Compound	Functional	Remark	Workfunction [eV]
W(110) with one in four surface atoms substituted by Ta	RPBE	the added element's arrangement is assumed	4.62